Calculated properties

[derived from VASP (r2SCAN), and from the RPA on the lowest face (on RPBE's orbitals, with r2SCAN's relaxation)] cubic trinickel silicide (space group No. 221): product of shear modulus and interatomic spacing divided by the surface energy in the random phase approximation = 11.1